Calculated properties

NaCl-type thorium monophosphide | DFT-r2SCAN | shear modulus 58 GPa | Young's modulus E 149 GPa
TaAcO$_4$ [P2$_1$/c] | DFT-r2SCAN | shear modulus 52 GPa | Young's modulus E 137 GPa